Simulation summary

HSE06 predicts that AgCu2AsS4 (I-42m) has an average volume per atom of 19.8 Å^3/atom.